DFT results

[RPBE] diamond-cubic Ge (space group Fd-3m), Bi on Ge's site next to interstitial H, at the measured lattice, charge 0, C3v symmetry (remark: the cell may be too small): length of the H–Ge bond at the defect center in a supercell of 64 lattice sites with single-k-point sampling = 1.596 Å